| compound | space group | system | theory | remark | result |
|---|---|---|---|---|---|
| YAgSe2 | P-3m1 | - | GGA-PBEsol | - | mh* (harmonic average over directions) 0.279 m_e |
| Pb₂GeBr₆ | No. 162 | two-dimensional crystal, 4 layers | LDA | - | mh* (harmonic average over directions) 1.614 m_e |
| Pb2Ge5Se5Te2 | Imm2 | - | r²SCAN | - | mh* (harmonic average over directions) 0.149 m_e |
| Cu2AlGaSe2Te2 | C2 | - | MGGAC | - | mh* (harmonic average over directions) 0.448 m_e |
| NaB₆C | No. 38 | - | HSE12s | - | mh* (harmonic average over directions) 0.426 m_e |
| Zn₅HgTe₆ | No. 157 | - | r²SCAN | - | mh* (harmonic average over directions) 0.236 m_e; mixing enthalpy with respect to P63mc ZnTe and P63mc HgTe 3.741 meV/atom |
| SbTeCl | No. 156 | two-dimensional crystal, 2 layers | TASK | - | mh* (harmonic average over directions) 1.218 m_e |
| ordered Sn₀.₂Ge₀.₈S₀.₄Te₀.₆ | No. 160 | - | GGA-PBEsol | - | mh* (harmonic average over directions) 0.114 m_e |
| BaLaCuS₃ | No. 11 | - | BEEF-vdW | - | mh* (harmonic average over directions) 1.655 m_e |
| ordered PtI₁.₅BrCl₀.₅ | No. 1 | - | GGA-PBEsol | doubtful: the gap is so narrow that the bands may be inverted | mh* (harmonic average over directions) 1.995 m_e |
| GaAl₂As₃ | No. 36 | - | PBEsol+D3(BJ) | - | mh* (harmonic average over directions) 0.234 m_e |
| Rb₂CuAuBr₆ | No. 139 | - | GGA-PBEsol | - | mh* (harmonic average over directions) 0.223 m_e |